Compound; Symmetry; Theory; Size of the slope of the HSE06 band gap with the logarithm of the volume [eV]
cubic AgRb₂SbCl₆; -; derived from HSE06 under pressure (with r²SCAN+rVV10's cells and pressures); 2.69
SnMgK₂; Cmcm, orthorhombic; derived from HSE06 under pressure (with r²SCAN's cells and pressures); 2.37
ZnK₂Si; Cmcm, orthorhombic; derived from HSE06 under pressure (with r²SCAN's cells and pressures); 0.71
BiAgK₂; Cmcm, orthorhombic; derived from HSE06 under pressure (with r²SCAN's cells and pressures); 3.48